Calculated properties

At the DFT (PBEsol) level, InGeTe3 (space group P2_1/m) shows a shortest interatomic contact of 2.768 Å.
According to r2SCAN meta-GGA, Pd8ZnIn2 (space group C2/m) has a shortest interatomic contact of 2.613 Å.
According to r2SCAN meta-GGA, Au3Ag2In (space group P2/m) has a shortest interatomic contact of 2.853 Å.
According to DFT (PBEsol), TaTe2Br2 (space group C2/m) has a shortest interatomic contact of 2.703 Å.
At the r2SCAN meta-GGA level, Au5Cu4Ga2 (space group C2/m) shows a shortest interatomic contact of 2.621 Å.
According to HSE06 hybrid DFT, BaSiSe3 (space group C2/m) has a shortest interatomic contact of 2.220 Å.
At the r2SCAN meta-GGA level, Pd5Al2 (space group C2/c) shows a shortest interatomic contact of 2.526 Å.
According to DFT (PBEsol), Bi3SeS3 (space group P2_1/m) has a shortest interatomic contact of 2.671 Å.
According to DFT (PBEsol), BaSr4Ca8 (space group C2/m) has a shortest interatomic contact of 3.908 Å.
At the r2SCAN meta-GGA level, Sr2AuCu (space group P21/m) shows a shortest interatomic contact of 2.665 Å.
According to r2SCAN meta-GGA, Ta2Nb2CrN5 (110) (space group I4mm) (6.5-Å-thick slab) (remark: not the ground state; doubtful: the cell's symmetry or starting geometry may have kept it from a lower structure) has a shortest interatomic contact of 1.951 Å.
According to r2SCAN meta-GGA, PtCu2Al (space group C2/m) has a shortest interatomic contact of 2.553 Å.
According to r2SCAN meta-GGA, LaY5As6 (space group C2/m) has a shortest interatomic contact of 2.887 Å.
According to HSE06 hybrid DFT, InGa4P4As (space group Cm) has a shortest interatomic contact of 2.353 Å.
At the r2SCAN meta-GGA level, Sc2InGa2N5 (space group C2/m) shows a shortest interatomic contact of 2.073 Å.
According to r2SCAN meta-GGA, Ti2IrGe2 (space group C2/m) has a shortest interatomic contact of 2.430 Å.